Calculated properties

orthorhombic HfO2 (space group #29), Y-on-Hf substitution adjacent to a Si-on-Hf substitution, charge 0, spin 1/2, about C1 symmetry, nucleus: Hf with 7 O at 2.03 to 2.37 Å, 2.05 Å from the atom with the most spin | r²SCAN on HSE06 geometries (remark: a lower, rearranged state exists; the electron may be partly the host's own; the isotropic part lacks core polarization) | isotropic ¹⁷⁷Hf hyperfine coupling a: -15.2 MHz | axial ¹⁷⁷Hf hyperfine coupling b (A∥ = a + 2b): -0.48 MHz